At the r2SCAN+rVV10 level, the band of the skeletal bend at Al bonded to C and three O (the lower in wavenumber of 2 such; 2 modes per cell) at the reacting site before the step O-AlMe(OiPr)* + H2O → O-Al(OH)(OiPr)* + CH4 (earlier: AlMe2(OiPr) monomer binds at O-H and loses Me as CH4) on amorphous InGaZnO₄ with 6.9 OH/nm² (1.2 nm² supercell) (remark: one small patch, and a learned potential made the glass) shows a fraction of the band's vibrational character from the assigned motion of 23 %.
At the r2SCAN+rVV10 level, the band of the rock of CH3 bonded to N (mixed with the rock of CH3 bonded to C; the lower in wavenumber of 2 such; 6 modes per cell) at the reacting site after the step N-H* + Hf(NEtMe)4 → N-Hf(NEtMe)3* + HNEtMe on Si(100)-(2×1), with one NH2 and one H on each dimer, and every NH2 on the same side of the row (1.2 nm² cell) (remark: the product may have lower forms) shows a fraction of the band's vibrational character from the assigned motion of 57 %.
At the r2SCAN+rVV10 level, the band of the skeletal bend at CH bonded to two C and Co (mixed with the Co-C stretch of CH bonded to two C and Co; the lower in wavenumber of 2 such; one mode per cell) at the reacting site after the step aniline → NHPh* + H* (aniline dissociates at a bond to H) on clean Co(0001) (0.8 nm² supercell) (remark: the product may have lower forms) shows a fraction of the band's vibrational character from the assigned motion of 36 %.
At the r2SCAN+rVV10 level, the band of the skeletal bend at N bonded to two C and two Rh (mixed with the skeletal bend at Rh bonded to N and 9 Rh; the lower in wavenumber of 2 such; one mode per cell) at the reacting site before the step NMe2* + H* → HNMe2 (earlier: HNMe2 dissociates at a bond to H) on clean Rh(111) (1.0 nm² supercell) shows a fraction of the band's vibrational character from the assigned motion of 52 %.
At the r2SCAN+rVV10 level, the band of the Hf-Cl stretch of Cl bonded to Hf (one mode per cell) at the reacting site after the step HfCl3* → HfCl2* + Cl* (earlier: HfCl4 dissociates at its bond to Cl) on bare monoclinic ZrO2(-111) (1.3 nm² cell) (remark: the product may have lower forms; less sure, as it couples to atoms that were held) shows a fraction of the band's vibrational character from the assigned motion of 62 %.
According to r2SCAN+rVV10, the band of the rock of CH3 bonded to Si (mixed with the antisymmetric Si-C stretch of CH3 bonded to Si; the 2nd highest in wavenumber of 3 such; 2 modes per cell) at the reacting site after the step S-H* + SiMe3(NMe2) → S-SiMe3* + HNMe2 on (110) face of zinc-blende ZnS covered with one H₂S per outermost zinc atom, with one in three molecules dissociated into SH and H (1.2 nm² supercell) (remark: the product may have lower forms) has a fraction of the band's vibrational character from the assigned motion of 54 %.
According to r2SCAN+rVV10, the band of the antisymmetric Hf-O stretch of O bonded to three Hf and Ti (mixed with the Hf-O stretch of O bonded to Hf and Ti; Ti-O stretch of O bonded to three Hf and Ti; one mode per cell) at the reacting site after the step O-H* + TiCl4 → O-TiCl3* + HCl on hydroxylated monoclinic HfO2(-111), with 2.3 terminal OH and 2.3 bridging OH per nm² (1.3 nm² cell) (remark: the product may have lower forms; less sure, as it couples to atoms that were held) has a fraction of the band's vibrational character from the assigned motion of 34 %.
At the r2SCAN+rVV10 level, the band of the symmetric Si-Cl stretch of Cl bonded to Si (mixed with the Si-Si stretch of SiH bonded to two Cl and Si; one mode per cell) at the reacting site after the step SiH2Cl2(g) → SiHCl2* + H* (at the two atoms of one dimer (bare Si and bare Si)) on clean Si₀.₇₅Ge₀.₂₅(001)-2×1 (2.4 nm² supercell) (remark: the product may have lower forms) shows a fraction of the band's vibrational character from the assigned motion of 60 %.
According to r2SCAN+rVV10, the band of the skeletal bend at N bonded to two C and two Ru (the higher in wavenumber of 2 such; one mode per cell) at the reacting site after the step SiMe3(NMe2) → SiMe3* + NMe2* on (2×2)-O/Ru(0001), 0.25 ML in hcp hollow sites (1.0 nm² supercell) (remark: the product may have lower forms) has a fraction of the band's vibrational character from the assigned motion of 51 %.
According to r2SCAN+rVV10, the band of the rock of CH3 bonded to Si (the highest in wavenumber of 3 such; 2 modes per cell) at the reacting site after the step O-H* + SiMe3(NEt2) → O-SiMe2(NEt2)* + CH4 on amorphous SiO₂ with 4.1 OH/nm² (1.5 nm² supercell) (remark: one small patch, and a learned potential made the glass; the product may have lower forms) has a fraction of the band's vibrational character from the assigned motion of 74 %.
According to r2SCAN+rVV10, the band of the skeletal bend at C bonded to three C and N (mixed with the skeletal bend at Mo bonded to four N; rock of CH3 bonded to C; one mode per cell) at the reacting site after the step N-H* + Mo(NtBu)2(NMe2)2 → N-Mo(NtBu)2(NMe2)* + HNMe2 on β-Si3N4(0001) with 6.0 NH2 and 6.0 NH per nm² (1.5 nm² cell) (remark: the product may have lower forms) has a fraction of the band's vibrational character from the assigned motion of 50 %.